Computed values

* OH-terminated amorphous SiO2 (4.1 OH nm⁻²), reaction AcOH → OAc* + H* (by O-H scission, opening one of the surface's Si-O bonds; AcOH = acetic acid), surface cell area 1.45 nm², p = 10 Pa: transition-state theory on ωB97M-V//r2SCAN+rVV10 (remark: r2SCAN+rVV10 missed its lab check on sticking probabilities; a lower path may exist; one patch of a glass that a learned potential made; the slab has a lower form; with estimated vibrations) log10 of the rate constant from the adsorbed state in s⁻¹ at 250 °C -2.3
* OH-terminated amorphous Al2O3 (7.2 OH nm⁻²), reaction WF6 → WF5* + F*, surface cell area 1.11 nm², p = 10 Pa: transition-state theory on HSE06-D3(BJ)//r2SCAN+rVV10 (remark: r2SCAN+rVV10 missed its lab check on sticking probabilities; a higher saddle may lie on the way; includes a surface proton's move; one patch of a glass that a learned potential made; other bonds change too; the saddle may be that of another motion; the slab has a lower form) log10 of the rate constant from the adsorbed state in s⁻¹ at 250 °C 10.0
* amorphous Si3N4 with 4.3 NH2 and 4.3 NH per nm², reaction BuCCH → C6H10* (in which the surface's Si-N bond parts; BuCCH = 1-hexyne), 1.16 nm² cell, gas at 10 Pa: transition-state theory on rev-vdW-DF2//r2SCAN+rVV10 (remark: this method missed its lab check on sticking probabilities; its edge-sharing tetrahedra may be unusually reactive; one patch of a glass that a learned potential made; the slab has a lower form; with estimated vibrations) log10 of the rate constant from the adsorbed state in s⁻¹ at 250 °C -8.8
* OH-terminated amorphous HfO2 (6.7 OH nm⁻²), reaction O-[C3H9Si]* + Hf(NMe2)4 → O-Hf(NMe2)3* + [C3H9Si]NMe2 (Hf(NMe2)4 = tetrakis(dimethylamido)hafnium) at a full inhibitor layer of (diethylamino)trimethylsilane (bound by SiMe3(NEt2) + H* → SiC3H9* + C4H11N; 2.5 per nm²), surface cell area 1.19 nm², p = 10 Pa: transition-state theory on rev-vdW-DF2//r2SCAN+rVV10 (remark: not checked against measurements; an unconfirmed saddle; one patch of a glass that a learned potential made; other bonds change too; with estimated vibrations) log10 of the rate constant from the adsorbed state in s⁻¹ at 250 °C -10.3
* clean W(110) surface, reaction [CH2O]* + HfCp(NMe2)3 → NMe2* + [CH2O]Hf(C5H5)(NMe2)2* (HfCp(NMe2)3 = (cyclopentadienyl)tris(dimethylamido)hafnium) at a full inhibitor layer of trimethoxy(propyl)silane (bound by Si(nPr)(OMe)3 → SiC5H13O2* + CH2O* + ½ H2; 2.0 per nm²), surface cell area 1.48 nm², p = 10 Pa: transition-state theory on rev-vdW-DF2//r2SCAN+rVV10 (remark: not checked against measurements; from a constrained structure, not a true saddle; with estimated vibrations) log10 of the rate constant from the adsorbed state in s⁻¹ at 250 °C -20.6